Task: estimate the PBE result for Pt₃PdSiGe₃ (Pm) (biaxially strained by -0.8% in the (010) plane).
Answer: calculated energy band gap 0.0 eV